First-principles data

1. In3GaSe3S in Pmc21: HSE06+D3 calculated direct gap Eg,dir 1.465 eV